Calculated properties

crystal	symmetry	measured	theory	result
ThSi2-type YSi2	I41/amd	-	PBEsol with the coupling to phonons	Sommerfeld coefficient 5.13 mJ/(mol K²)
shandite-type Pb2Pd3Se2	-	Pb2Pd3Se2 (phase not stated): density 10.131 g/cm³ (calculated from X-ray cell)	r²SCAN+rVV10	mass per unit volume 9.96 g cm⁻³; E_hull (compound itself excluded from the hull) 7 meV/atom; cohesion energy 4.02 eV atom⁻¹; N(EF) 0.41 per eV per atom
H4IrRa2	No. 139	-	phonons alone in r²SCAN, at 300 K	electron mean free path λ at 300 K (r2SCAN) 20.9 nm
HfN4ThZr2	No. 160	-	r²SCAN+rVV10	smallest eigenvalue of the plasma frequency tensor 5.30 eV; solar absorptance of a flat surface 22 %; −Re(ε)/Im(ε) at a wavelength of 633 nm 3.06; reflectance at 633 nm 85 %